Computed values

Compound; Symmetry; Functional; Result
MnCu6Zn5; Immm, #71; r²SCAN; "ρλ product along the least favorable axis 11.6 ×10⁻¹⁶ Ω m²; transport spin polarization Pt 39 %"
Ta2Nb2Pd; I4/mmm, #139; r²SCAN; ρλ product along the least favorable axis 15.4 ×10⁻¹⁶ Ω m²
VCoNi2; I-4m2; r²SCAN; "ρλ product along the least favorable axis 11.6 ×10⁻¹⁶ Ω m²; transport spin polarization Pt 17 %"
Cs2RbSnSb2; Ibam; r2SCAN+rVV10; ρλ product along the least favorable axis 866 ×10⁻¹⁶ Ω m²
LaPt2Sn; P63/mmc, #194; r²SCAN; ρλ product along the least favorable axis 17.4 ×10⁻¹⁶ Ω m²
MgCoGa4; Pmma, #51; r²SCAN; ρλ product along the least favorable axis 32.9 ×10⁻¹⁶ Ω m²
Ti4MnPd15; P4/mmm, #123; r²SCAN; "ρλ product along the least favorable axis 48.6 ×10⁻¹⁶ Ω m²; transport spin polarization Pt 10 %"
Ni3Pd2AuSe8; R3m, #160; r²SCAN; "ρλ product along the least favorable axis 25.7 ×10⁻¹⁶ Ω m²; transport spin polarization Pt 33 %"
TaIr5Al4; P4/mmm, #123; r²SCAN; ρλ product along the least favorable axis 20.8 ×10⁻¹⁶ Ω m²
Ta4W3Mo; Pmmm; r²SCAN; ρλ product along the least favorable axis 8.84 ×10⁻¹⁶ Ω m²
Nb2C; P-3m1; r²SCAN; ρλ product along the least favorable axis 26.7 ×10⁻¹⁶ Ω m²
Y6SnSe3S2; C2/m, #12; r²SCAN; ρλ product along the least favorable axis 40.0 ×10⁻¹⁶ Ω m²
Hf3Au4; I4/mmm, #139; r²SCAN; ρλ product along the least favorable axis 56.8 ×10⁻¹⁶ Ω m²
ScHfRu; Amm2, #38; r²SCAN; ρλ product along the least favorable axis 24.4 ×10⁻¹⁶ Ω m²
VNi2B4; Immm, #71; r²SCAN; ρλ product along the least favorable axis 26.0 ×10⁻¹⁶ Ω m²
ScNiRu2B; P4/mmm; r²SCAN; "ρλ product along the least favorable axis 25.4 ×10⁻¹⁶ Ω m²; transport spin polarization Pt -1 %"